First-principles data

Sn7GeSi6 in R3m, Pb incorporated on the Sn sublattice (PbSn) (site 6 of 7), 1 out of 21 | vdW-DF3-opt1 | density of electronic states g(E) within roughly 0.4 eV on either side of the Fermi level 0.172 states/eV per atom